CCHCHCC/Ir(100) by rev-vdW-DF2 → shortest adsorbate-to-substrate C–Ir bond distance 1.86 Å, length of the longest C-C bond within the adsorbed species 1.47 Å, d(C–H) in the adsorbate 1.09 Å